NiCrTe2 [P21/c] | r2SCAN+rVV10 | occupation n_3d per Ni atom: 8.9 | occupied Ni 3d band center relative to the Fermi level: -2.12 eV | occupation n_3d per Cr atom: 5.0 | occupied Cr 3d band center relative to the Fermi level: -2.22 eV | occupation n_5s per Te atom: 1.8 | occupied Te 5s band center relative to the Fermi level: -11.71 eV
Cs₂BeBr₄ [Pnma, no. 62] | r2SCAN+rVV10 | occupation n_5p per Cs atom: 6.0 | occupied Cs 5p band center relative to the valence band maximum: -6.46 eV | occupation n_4p per Br atom: 5.5 | occupied Br 4p band center relative to the valence band maximum: -1.06 eV
RbSrCrF₆ [Imma, no. 74] | r2SCAN+U | occupation n_4p per Rb atom: 6.0 | occupied Rb 4p band center relative to the valence band maximum: -8.47 eV | occupation n_3d per Cr atom: 3.9 | occupied Cr 3d band center relative to the valence band maximum: -2.14 eV | occupation n_2p per F atom: 5.7 | occupied F 2p band center relative to the valence band maximum: -3.29 eV
Ag₅AuZn₂ [Pbam, no. 55] | r2SCAN | occupation n_4d per Ag atom: 9.9 | occupied Ag 4d band center relative to the Fermi level: -5.06 eV | occupation n_5d per Au atom: 9.8 | occupied Au 5d band center relative to the Fermi level: -4.79 eV | occupation n_3d per Zn atom: 10 | occupied Zn 3d band center relative to the Fermi level: -7.74 eV
K₂NaCaCl₅ [Cmc2₁, no. 36] | r2SCAN+rVV10 | occupation n_3p per K atom: 6.0 | occupied K 3p band center relative to the valence band maximum: -11.12 eV | occupation n_3p per Cl atom: 5.8 | occupied Cl 3p band center relative to the valence band maximum: -1.02 eV
Sc₂Ag₃In₃ [Pmmm, no. 47] | r2SCAN | occupation n_5p per In atom: 2.5 | occupied In 5p band center relative to the Fermi level: -2.85 eV
Ti₃Pd₂Cu₂As₄ [Pm, no. 6] | r2SCAN | occupation n_3d per Ti atom: 2.9 | occupied Ti 3d band center relative to the Fermi level: -2.25 eV | occupation n_4d per Pd atom: 9.2 | occupied Pd 4d band center relative to the Fermi level: -3.85 eV | occupation n_3d per Cu atom: 9.7 | occupied Cu 3d band center relative to the Fermi level: -3.86 eV
MgHfZn₁₁ [C2/m, no. 12] | r2SCAN | occupation n_5d per Hf atom: 4.0 | occupied Hf 5d band center relative to the Fermi level: -2.02 eV | occupation n_3d per Zn atom: 10 | occupied Zn 3d band center relative to the Fermi level: -7.95 eV